diamond cubic Si, substitutional Se impurity neighboring an O interstitial, charge +1, spin 1/2, about Cs symmetry, nucleus: Si with 3 Si at 2.33 to 2.35 Å and 1 Se at 2.59 Å, with the most spin, mean of 2 alike / hybrid DFT (HSE06) (remark: probably depends on the cell's size) / N↑ − N↓ in the atom's Voronoi cell: 0.160 electrons / local s-channel spin population (PAW-sphere projection): 0.007 electrons / p-orbital spin population in the atom's PAW sphere: 0.056 electrons